First-principles data

DFT-r2SCAN run on cubic ordered Ga0.75Al0.25P [P-43m], substitutional lithium impurity at the gallium site, ordered alloy (remark: this charge state isn't settled) finished: Bader charge of the Li atom (defect charge +4) = 0.87 e